The germanium–titanium complex (Ge_Al–Ti_Al) in alpha-Al2O3 was studied in DFT-r2SCAN (remark: some electrons of Ge_Al–Ti_Al(-3) may be the host's own), where its binding energy ((Ge_Al–Ti_Al)′′′ formed from Ge_Al′′ + Ti_Al′, energy released on pairing) equals -0.17 eV. Within DFT-HSE06, the carbon–silicon complex (C_As–Si_As) in zinc-blende GaAs is found to have a binding energy ((C_As–Si_As)′′ formed from C_As′ + Si_As′, energy released on pairing) of -0.28 eV.